1. a free-standing (001) film of 12 cation layers cut from polar orthorhombic (Pca21) ZrO2, polar axis c, with 2 H2O taken up on each face and 1 × (H⁺ taken off on the positive face and H⁺ added on the negative face) per 27 Å² cell: r2SCAN+rVV10 (remark: not checked against measurements) effective coordination number in cation layer 1 (counted from the polarization's positive face) 6.7, effective coordination number in cation layer 2 (counted from the polarization's positive face) 6.8, effective coordination number in cation layer 3 (counted from the polarization's positive face) 6.8, effective coordination number in cation layer 4 (counted from the polarization's positive face) 6.8, effective coordination number in cation layer 5 (counted from the polarization's positive face) 6.8, effective coordination number in cation layer 6 (counted from the polarization's positive face) 6.8
2. unsupported (110) nanosheet comprising 8 cationic layers of m-HfO2 (P21/c), adsorbate density 5 H2O/38 Å² on each face: r2SCAN+rVV10 (remark: not checked against measurements) effective coordination number in cation layer 1 (counted from the surface, mean of both faces) 6.7, effective coordination number in cation layer 2 (counted from the surface, mean of both faces) 6.8, effective coordination number in cation layer 3 (counted from the surface, mean of both faces) 6.8, effective coordination number in cation layer 4 (counted from the surface, mean of both faces) 6.8
3. a free-standing (-101) film of 8 cation layers cut from monoclinic (P21/c) Hf0.5Zr0.5O2, Hf and Zr in alternate planes, with 1 NH3 taken up on each face per 35 Å² cell: r2SCAN+rVV10 (remark: not checked against measurements) effective coordination number in cation layer 1 (counted from the surface, mean of both faces) 5.5, effective coordination number in cation layer 2 (counted from the surface, mean of both faces) 6.8, effective coordination number in cation layer 3 (counted from the surface, mean of both faces) 6.7, effective coordination number in cation layer 4 (counted from the surface, mean of both faces) 6.8